Calculated properties

At the r²SCAN level, In<sub>2</sub>Ta<sub>2</sub>O<sub>5</sub> (Imm2) shows a net magnetization of 0.00 μB/atom.

At the r²SCAN level, zinc-blende gallium arsenide shows a theoretical density of 5.28 g/cm3, a formation energy ΔE<sub>cp</sub> relative to the most competing phases of -454 meV/atom and a cohesive energy of the solid of 3.31 eV per atom. In the lab, it shows a density of 5.3 g/cm³ (298 K) and a cohesive energy of 3.3 eV per atom (zincblende).

According to r2SCAN+rVV10, CoGa<sub>2</sub>Se<sub>3</sub> (C2/m) has a net magnetization of 0.00 μB/atom.

At the r²SCAN level, CeMgScN<sub>3</sub> (Imm2) shows a calculated VBM–CBM gap of 1.20 eV.

According to r2SCAN+rVV10, vanadium monoselenide (P6<sub>3</sub>/mmc) has a theoretical density of 5.94 g/cm3 and a cohesive energy of the solid of 4.88 eV per atom.

At the r²SCAN level, Y<sub>2</sub>ZnTi<sub>2</sub>S<sub>7</sub> (C2/m) shows a formation energy from the elements of -1.73 eV per atom.

According to r2SCAN+rVV10, Mg<sub>3</sub>NTe<sub>2</sub> (P-3m1) has an average volume per atom of 19.3 Å³/atom.

According to r2SCAN+rVV10, ScB<sub>3</sub>S<sub>6</sub> (P321) has a net magnetization of 0.00 μB/atom.

At the r2SCAN+rVV10 level, NiCo<sub>3</sub>S<sub>4</sub> (R3m) (remark: the magnetic order is undecided) shows a max. atomic moment of 0.44 Bohr magnetons, a μ_0M_s of 0.00 T, a Fermi-level spin polarization magnitude of 0.00 % and an E(lowest non-FM order) − E(FM) of -2.1 meV per magnetic atom.

At the r2SCAN+rVV10 level, V<sub>2</sub>OS<sub>3</sub> (P-1) shows a formation energy from the elements of -1.39 eV per atom.

According to r²SCAN, the tetragonal FeV<sub>2</sub>O<sub>4</sub>(101) surface has an E<sub>vac</sub> − E<sub>F</sub> of 3.47 eV.

According to r2SCAN+rVV10, CsAgCuF<sub>6</sub> (C2/c) has a max. atomic moment of 1.12 Bohr magnetons and a μ_0M_s of 0.00 T.

At the r2SCAN+U level, CaMn(PO<sub>4</sub>)<sub>2</sub> (C2/m) shows a m<sub>net</sub> per magnetic atom (spins free to rotate) of 0.00 Bohr magnetons.

According to r²SCAN, LaMoN<sub>3</sub> (P31c) has an electronic part of the relative permittivity at the r²SCAN level of 9.76.

According to r²SCAN, Ta<sub>2</sub>VN<sub>5</sub> (P6<sub>3</sub>/mmc) has a theoretical density of 9.36 g/cm3, a formation energy ΔE<sub>cp</sub> relative to the most competing phases of 306 meV/atom, a cohesive energy of the solid of 6.45 eV per atom and a density of states at the Fermi level of 0.15 per eV per atom.

At the r²SCAN level, LiLaO<sub>2</sub> (P4/mmm) shows a formation energy from the elements of -2.91 eV per atom.

At the r2SCAN+U level, CrTi<sub>2</sub>O<sub>6</sub> (P-42<sub>1</sub>m) (remark: the magnetic order is undecided) shows a max. atomic moment of 1.87 Bohr magnetons, a μ_0M_s of 0.26 T, a Fermi-level spin polarization magnitude of 100 % and an E(lowest non-FM order) − E(FM) of 1 meV per magnetic atom.

At the r²SCAN level, Zr5TiN2 (Cmcm) shows a formation energy from the elements of -1.03 eV per atom.

According to DD-r2SCANH with spin-orbit coupling, Ag3VS4 (P-43m) has a calculated VBM–CBM gap of 2.15 eV.

At the r²SCAN level, ordered Sc<sub>0.8</sub>In<sub>0.2</sub>N (P4/nmm) shows an average volume per atom of 13.9 Å³/atom.

According to r²SCAN, Cr5Te6 (P-31m) has a net magnetization of 1.64 μB/atom.

At the r²SCAN level, CaB<sub>2</sub>TeO<sub>6</sub> (P2<sub>1</sub>/c) shows an average volume per atom of 12.3 Å³/atom.

At the r2SCAN+rVV10 level, CuAgBi (P1) shows a net magnetization of 0.00 μB/atom.

According to r²SCAN, La4Co5Ru (C2) has an average volume per atom of 20.4 Å³/atom.